DFT results

transition-state theory on HSE06-D3(BJ)//r2SCAN+rVV10 run on a-SiO2 with an OH site density of 4.1 sites/nm², MoO2Cl2 adsorbed on a full inhibitor layer of 1,2,4-triazole (bound by triazole + OH* → C2H2N3* + H2O; 3.4 per nm²), less one molecule per cell,, 1.45 nm² cell (remark: not checked against measurements; one patch of a glass that a learned potential made; the slab has a lower form; with estimated vibrations) finished: Arrhenius activation energy of molecular desorption (400 °C) = 1.08 eV, log10 of the rate constant of molecular desorption in s⁻¹ (250 °C) = 7.0, log10 of the rate constant of molecular desorption in s⁻¹ (400 °C) = 9.4, log10 of the rate constant of molecular desorption in s⁻¹ (550 °C) = 10.9